Na3C2As (R-3m, No. 166)
functional: DFT (r2SCAN)
magnetization M: 0.00 μB per atom

NaRh2H7 (Cmmm), (010) surface
functional: DFT (r2SCAN)
work function Φ: 3.34 eV

vanadium cobalt boride VCo2B4 (Immm, No. 71)
functional: DFT (r2SCAN)
crystallographic density D_x: 6.55 g/cc
energy relative to the most stable decomposition products: -4 meV atom⁻¹
E_coh per atom: 6.07 eV atom⁻¹
density of states at the Fermi level: 0.30 per eV per atom

tin selenide SnSe2 (P-1, No. 2), (010) slab
functional: r2SCAN+rVV10
surface energy γ: 0.17 J/m^2

OsSiS (Pmn21)
functional: r2SCAN+rVV10
cell volume per atom: 15.2 Å³/atom

HfNi (Pnma)
functional: r2SCAN, from the Fermi surface
average plasma frequency: 2.84 eV

AlSiCN (Pmn2_1, No. 31)
functional: DD-r2SCANH
minimum direct energy gap less the fundamental gap with the dielectric-dependent hybrid DD-r²SCANH: 0.04 eV

Sb2SiO5 (P2_1, No. 4), (011) slab
functional: DFT (r2SCAN)
remark: perhaps lowered by a distortion
surface energy γ: 0.13 J/m^2

Ru2TiSi (Fm-3m)
functional: DFT (r2SCAN)
crystallographic density D_x: 8.73 g/cc
energy relative to the most stable decomposition products: -141 meV atom⁻¹
E_coh per atom: 6.44 eV atom⁻¹

calcium yttrium antimonide Ca4YSb3 (P-31m, No. 162), (0001) slab
functional: DFT (r2SCAN)
work function Φ: 2.03 eV

silver gallium selenide AgGa5Se8 (P1, No. 1)
functional: the study of doping limits (r2SCAN+rVV10, against HSE06's band edges)
p-type doping limit above the VBM: 0.58 eV
n-type pinning energy below the CBM: 0.66 eV
minimum of the electron and hole doping limits: 0.58 eV

thallium palladium oxide Tl2Pd2O7 (Fd-3m, No. 227)
functional: DFT (r2SCAN)
cell volume per atom: 11.8 Å³/atom